Calculated properties

1. Nb5Ga4 [P63/mcm], (10-10) surface: r²SCAN work function φ 4.7 eV
2. TbNi3Cu2(11-21) surface [P6/mmm], ISPIN = 1: r²SCAN work function φ 4.2 eV
3. C40 TiSi2 [P6222], (0001) surface: r²SCAN work function φ 3.8 eV; vs experiment: TiSi2 (Fddd): work function 3.95 eV
4. La5Ge4(010) surface [Pnma]: r²SCAN+rVV10 work function φ 4.0 eV
5. Nb3Mo [Fm-3m], (210) surface: r²SCAN work function φ 3.9 eV
6. Ti5Nb2Mo5(310) surface [C2/m]: r²SCAN work function φ 4.0 eV
7. LaPt3As [P4/nmm], (201) surface: r²SCAN+rVV10 work function φ 4.2 eV
8. ordered W0.4Mo0.6(107) surface [I4/mmm]: r²SCAN work function φ 4.4 eV